LAK on r2SCAN geometries gives an O atom (bonded to 1 In and 3 Zn at 1.88 to 2.16 Å) in amorphous InGaZnO4 (cooled at 270 K/ps) (defect-free, quenched sample 4) (remark: such values missed their lab check; a learned potential made the glass) a ¹⁷O quadrupole coupling C_Q (eQV_zz/h) of 2.30 MHz.
r2SCAN+rVV10 gives the band of the skeletal bend at CH bonded to two C and Hf (mixed with the skeletal bend at Hf bonded to five C, two N and O; bend of CH bonded to two C and Hf; the higher in wavenumber of 2 such; 2 modes per cell) at the reacting site before the step O-H* + O-Hf(C5H5)(NMe2)2* → (O)2Hf(C5H5)(NMe2)* + HNMe2 (earlier: HfCp(NMe2)3 binds at O-H and loses NMe2 as HNMe2) on amorphous SiO2 with 4.1 OH/nm² (cell covering 1.5 square nanometres) (remark: one small patch, and a learned potential made the glass) a proportion of the band due to the named motion of 55 %.